gaseous PtBr2 (name: platinum dibromide) was studied in ωB97X-D3(BJ), where its net atomic charge of platinum in the Hirshfeld scheme equals 0.21 e, its charge on each bromine atom by Hirshfeld partitioning equals -0.11 e, its Hirshfeld ρ_s(Pt) equals 1.23 and its Hirshfeld N_α − N_β for each Br atom equals 0.39.
gaseous Pt(CO)2(SMe2)⁺ (doublet, cation of: dicarbonyl(dimethyl sulfide)platinum) was studied in ωB97X-D3(BJ), where its net atomic charge of platinum in the Hirshfeld scheme equals 0.23 e, its lowest carbonyl ligand Hirshfeld charge q(CO) equals 0.15 e, its most positive carbonyl ligand charge (Hirshfeld) equals 0.17 e, its Hirshfeld charge on the dimethyl sulfide ligand equals 0.45 e, its Hirshfeld ρ_s(Pt) equals 0.61 and its ρ_spin per CO ligand (Hirshfeld) equals 0.08.
gaseous Pt(MeCp)Me2⁻ (singlet, anion of: dimethyl(methylcyclopentadienyl)platinum) was studied in ωB97X-D3(BJ), where its net atomic charge of platinum in the Hirshfeld scheme equals 0.24 e, its net charge on the methylcyclopentadienyl ligand from Hirshfeld population analysis equals -0.63 e and its Hirshfeld charge q(CH3) of each methyl ligand equals -0.30 e.
gaseous Pt(C2H4)(CO)3⁺ (doublet, cation of: tricarbonyl(ethylene)platinum) was studied in ωB97X-D3(BJ), where its net atomic charge of platinum in the Hirshfeld scheme equals 0.35 e, its Hirshfeld charge of the ethene ligand equals 0.18 e, its lowest carbonyl ligand Hirshfeld charge q(CO) equals 0.15 e, its most positive carbonyl ligand charge (Hirshfeld) equals 0.16 e, its Hirshfeld ρ_s(Pt) equals 0.42 and its Hirshfeld spin population on the ethylene ligand equals 0.21.
gaseous PtF2⁺ (quartet, cation of: platinum difluoride) was studied in ωB97X-D3(BJ), where its net atomic charge of platinum in the Hirshfeld scheme equals 1.12 e, its charge on each fluorine atom by Hirshfeld partitioning equals -0.06 e, its Hirshfeld ρ_s(Pt) equals 2.17 and its Hirshfeld N_α − N_β for each F atom equals 0.41.
Within ωB97X-D3(BJ), gaseous PtO2⁺ (doublet, cation of: platinum dioxide) is found to have a net atomic charge of platinum in the Hirshfeld scheme of 0.96 e, a lowest net atomic charge on O from Hirshfeld population analysis of 0.01 e, a max. Hirshfeld charge on one O atom of 0.03 e, a Hirshfeld ρ_s(Pt) of 0.96, a lowest Hirshfeld spin population on a single O atom of -1.12 and a maximum Hirshfeld spin population on a single O atom of 1.16.
gaseous PtCl2(CO)2 (name: dicarbonyldichloroplatinum) was studied in ωB97X-D3(BJ), where its net atomic charge of platinum in the Hirshfeld scheme equals 0.35 e, its charge on each chlorine atom by Hirshfeld partitioning equals -0.27 e and its sum of the C and O Hirshfeld charges in each carbonyl ligand equals 0.10 e.
Within ωB97X-D3(BJ), gaseous Pt(PMe3)⁺ (doublet, cation of: (trimethylphosphine)platinum) is found to have a net atomic charge of platinum in the Hirshfeld scheme of 0.37 e, a Hirshfeld charge on the trimethylphosphine ligand of 0.63 e, a Hirshfeld ρ_s(Pt) of 0.89 and a Hirshfeld-integrated spin density ρ_s on the PMe3 group of 0.11.
Within ωB97X-D3(BJ), gaseous Pt(O2CH) (name: (formato)platinum) is found to have a net atomic charge of platinum in the Hirshfeld scheme of 0.30 e, a Hirshfeld charge on the formato ligand of -0.30 e, a Hirshfeld ρ_s(Pt) of 0.82 and a Hirshfeld spin population on the formato ligand of 0.18.
gaseous PtF2 (name: platinum difluoride) was studied in ωB97X-D3(BJ), where its net atomic charge of platinum in the Hirshfeld scheme equals 0.46 e, its charge on each fluorine atom by Hirshfeld partitioning equals -0.23 e, its Hirshfeld ρ_s(Pt) equals 1.50 and its Hirshfeld N_α − N_β for each F atom equals 0.25.
gaseous PtMe3(OH)⁻ (doublet, in loosely held pieces, anion of: hydroxotrimethylplatinum) was studied in ωB97X-D3(BJ), where its net atomic charge of platinum in the Hirshfeld scheme equals -0.11 e and its Hirshfeld ρ_s(Pt) equals 0.81.
Within ωB97X-D3(BJ), gaseous PtMe2(cod)⁺ (doublet, cation of: (1,5-cyclooctadiene)dimethylplatinum) is found to have a net atomic charge of platinum in the Hirshfeld scheme of 0.52 e, a Hirshfeld charge q(CH3) of each methyl ligand of 0.00 e, a Hirshfeld charge on the 1,5-cyclooctadiene ligand of 0.48 e, a Hirshfeld ρ_s(Pt) of 0.45, a spin population (Hirshfeld) of each Me ligand of 0.22 and a Hirshfeld spin population on the 1,5-cyclooctadiene ligand of 0.11.
Within ωB97X-D3(BJ), gaseous PtOCl⁻ (triplet, anion of: chlorooxoplatinum) is found to have a net atomic charge of platinum in the Hirshfeld scheme of -0.10 e, a net atomic charge of oxygen in the Hirshfeld scheme of -0.44 e, a net atomic charge of chlorine in the Hirshfeld scheme of -0.46 e, a Hirshfeld ρ_s(Pt) of 1.03, a Hirshfeld ρ_s(O) of 0.85 and a Hirshfeld ρ_s(Cl) of 0.12.
gaseous PtOF⁻ (triplet, anion of: fluorooxoplatinum) was studied in ωB97X-D3(BJ), where its net atomic charge of platinum in the Hirshfeld scheme equals -0.10 e, its net atomic charge of oxygen in the Hirshfeld scheme equals -0.46 e, its net atomic charge of fluorine in the Hirshfeld scheme equals -0.44 e, its Hirshfeld ρ_s(Pt) equals 1.09, its Hirshfeld ρ_s(O) equals 0.81 and its Hirshfeld ρ_s(F) equals 0.10.
gaseous PtMe3(OH) (name: hydroxotrimethylplatinum) was studied in ωB97X-D3(BJ), where its net atomic charge of platinum in the Hirshfeld scheme equals 0.53 e, its Hirshfeld charge q of the least positively charged methyl ligand equals -0.10 e, its most positive net charge on a single CH3 ligand from Hirshfeld population analysis equals -0.01 e and its OH group charge (Hirshfeld) equals -0.32 e.
gaseous Pt(PF3)4 (name: tetrakis(trifluorophosphine)platinum) was studied in ωB97X-D3(BJ), where its net atomic charge of platinum in the Hirshfeld scheme equals -0.01 e and its Hirshfeld charge on each trifluorophosphine ligand equals 0.00 e.
Within ωB97X-D3(BJ), gaseous PtH2 (name: platinum dihydride) is found to have a net atomic charge of platinum in the Hirshfeld scheme of 0.07 e and a charge on each hydrogen atom by Hirshfeld partitioning of -0.03 e.
Within ωB97X-D3(BJ), gaseous PtI2 (name: platinum diiodide) is found to have a net atomic charge of platinum in the Hirshfeld scheme of 0.11 e, a charge on each iodine atom by Hirshfeld partitioning of -0.06 e, a Hirshfeld ρ_s(Pt) of 1.09 and a Hirshfeld N_α − N_β for each I atom of 0.45.
Within ωB97X-D3(BJ), gaseous Pt(CO)2(PH3) (name: dicarbonyl(phosphine)platinum) is found to have a net atomic charge of platinum in the Hirshfeld scheme of 0.05 e, a sum of the C and O Hirshfeld charges in each carbonyl ligand of -0.09 e and a Hirshfeld charge of the phosphine ligand of 0.13 e.
gaseous Pt(CO)2(PF3) (name: dicarbonyl(trifluorophosphine)platinum) was studied in ωB97X-D3(BJ), where its net atomic charge of platinum in the Hirshfeld scheme equals 0.08 e, its sum of the C and O Hirshfeld charges in each carbonyl ligand equals -0.04 e and its PF3 ligand charge (Hirshfeld) equals 0.00 e.
gaseous PtBr2⁻ (doublet, anion of: platinum dibromide) was studied in ωB97X-D3(BJ), where its net atomic charge of platinum in the Hirshfeld scheme equals -0.12 e, its charge on each bromine atom by Hirshfeld partitioning equals -0.44 e, its Hirshfeld ρ_s(Pt) equals 0.81 and its Hirshfeld N_α − N_β for each Br atom equals 0.09.
Within ωB97X-D3(BJ), gaseous Pt(CO)2(NH3) (name: amminedicarbonylplatinum) is found to have a net atomic charge of platinum in the Hirshfeld scheme of 0.07 e, a sum of the C and O Hirshfeld charges in each carbonyl ligand of -0.13 e and a net charge on the ammine ligand from Hirshfeld population analysis of 0.20 e.
Within ωB97X-D3(BJ), gaseous PtOBr⁺ (triplet, cation of: bromooxoplatinum) is found to have a net atomic charge of platinum in the Hirshfeld scheme of 0.82 e, a net atomic charge of oxygen in the Hirshfeld scheme of 0.01 e, a net atomic charge of bromine in the Hirshfeld scheme of 0.17 e, a Hirshfeld ρ_s(Pt) of 0.89, a Hirshfeld ρ_s(O) of 1.03 and a Hirshfeld ρ_s(Br) of 0.08.
gaseous PtMe(cod) (name: (1,5-cyclooctadiene)(methyl)platinum) was studied in ωB97X-D3(BJ), where its net atomic charge of platinum in the Hirshfeld scheme equals 0.24 e, its methyl ligand charge (Hirshfeld) equals -0.26 e, its Hirshfeld charge on the 1,5-cyclooctadiene ligand equals 0.02 e, its Hirshfeld ρ_s(Pt) equals 0.72, its integrated Hirshfeld spin density on the methyl group equals 0.09 and its Hirshfeld spin population on the 1,5-cyclooctadiene ligand equals 0.20.
gaseous Pt(C2H4)(CO)2 (name: dicarbonyl(ethylene)platinum) was studied in ωB97X-D3(BJ), where its net atomic charge of platinum in the Hirshfeld scheme equals 0.23 e, its Hirshfeld charge of the ethene ligand equals -0.16 e and its sum of the C and O Hirshfeld charges in each carbonyl ligand equals -0.03 e.